Simulation summary

We ran ωB97X-D3(BJ) on gaseous Nb(CF3)Cl4 (name: tetrachloro(trifluoromethyl)niobium) and found that its largest Cl-Nb-Cl angle is 162 degrees.